Simulation summary

RPBE ΔSCF on r2SCAN+rVV10 geometries run on pristine copper (111) substrate, surface Cu atom (bonded to 3 Cu, and to C of the adsorbate; 1.9 Å above the adsorbate-free surface's top heavy atom) beside the adsorbed product of the step AlMe* → Al* + Me* (earlier: AlMe3 monomer dissociates at its bond to Me, then the fragment gives Me to the face), surface coverage 1.14 nm⁻² (remark: its lab check passed, but had no case like this; the product may have lower forms) finished: core-level Cu 2p3/2 binding energy (from the Fermi level, calibrated to one measured line) = 932.13 eV, core-level Cu 2p3/2 binding-energy shift (relative to the substrate's own line) = -0.68 eV